Computed values

| Crystal | Space group | Case | Theory | Remark | Substitution energy [eV] |
|---|---|---|---|---|---|
| monoclinic Cu2HgSe2SiTe2 | C2 | Cl_Se defect, substitution level 1/8 | GAM | doubtful | -0.37 |